* rutile stannic oxide in P4_2/mnm, point defect Se_O: r2SCAN (remark: this charge state isn't settled) nearest-neighbour distance dNN of Se (neighbour: Sn), charge 0 2.39 Å, off-centre displacement of the Se atom at charge 0 0.60 Å